NdCu₂Ge₂ (I4/mmm, No. 139), (112) surface plane
functional: r2SCAN meta-GGA
work function: 4.2 eV